First-principles data

O2 adsorbed on Al-terminated γ-TiAl(110)
functional: RPBE//rev-vdW-DF2
remark: the same calculation in rev-vdW-DF2 missed its lab check; a stray imaginary mode, so a lower structure may lie near; some starts fell apart, so it may be short-lived
adsorption energy E_ads (negative = bound): -1.49 eV
ΔE_form (ref. H2O(g) and H2(g)): 3.23 eV